First-principles data

Within rev-vdW-DF2//r²SCAN+rVV10, the reaction B2H6(g) → BH3* + BH3(g) (dissociative adsorption) at the two atoms of one dimer (bare Si and bare Si) on otherwise Cl-terminated Si(001)-(2×1) (surface cell area 2.36 nm²) (remark: not checked against measurements) is found to have an adsorption energy before reaction (negative if bound) of -0.46 eV and a reaction energy (from the separated reactants to the separated products) of -0.02 eV.